ωB97X-D3(BJ) run on product complex of the gas-phase protolysis PtF6 + HN(CH3)2 → Pt(N(CH3)2)F5 + HF, triplet state finished: length of the Pt–F bond that is cleaved in the reaction = 3.60 Å, bond order (Mayer) of the Pt–F bond broken on going from reactants to products = 0.03, length of the H–N bond that is cleaved in the reaction = 2.78 Å, bond order (Mayer) of the H–N bond broken on going from reactants to products = 0.00, Pt-N bond distance (bond that forms during the reaction) = 2.00 Å, Pt–N Mayer BO (bond made in the reaction) = 0.68
ωB97X-D3(BJ) run on bimolecular gas-phase exchange PtH2F4 + AlH3 → PtH3F3 + AlH2F finished: Pt–F interatomic distance for the bond that reacts in the first reactant = 2.10 Å, Mayer bond index for the Pt-F bond that reacts in the first reactant = 0.38, Hirshfeld charge of Pt in the first reactant = 0.69 e, bond distance d(Al–H) (reactant 2, reacting bond) = 1.59 Å, second-reactant Mayer bond order for the Al–H bond that undergoes reaction = 0.95, Al Hirshfeld charge (reactant 2) = 0.49 e